thermal atomic layer deposition of rhodium on Rh(111) from (1,3-butadiene)(cyclopentadienyl)rhodium with O₂ as the first co-reactant and H₂ as the second, doses: 10 Pa for 2 s then 100 Pa for 10 s then 100 Pa for 10 s, with 5 s purges by a mean-field microkinetic model on optB88-vdW//rev-vdW-DF2 (worse than guessing on published processes) (remark: this model missed its lab check; the precursor already loosens a ligand as it lands; the model has no sink for the precursor's carbon, so any that stays limits growth; self-limited growth) => net Rh atom uptake per ALD cycle at 200 °C 2.3 atoms/nm², net Rh atom uptake per ALD cycle at 300 °C 1.9 atoms/nm², net Rh atom uptake per ALD cycle at 400 °C 1.8 atoms/nm²